With DFT (LDA), we obtain for an In$_{2}$AlSb$_{2}$As(11-20) slab (space group P3m1) (4.4-Å-thick slab) an ionization potential (IP) of 5.18 eV.
Calculations on a (010)-oriented slab of ordered TiSi$_{0.5}$Ge$_{0.5}$ (slab thickness of about 7 Å, indexed in the ordered cell, Ge atoms nearest the surface replaced with Pt) with DFT (LDA) yield an E$_{vac}$ − E$_{F}$ of 4.29 eV.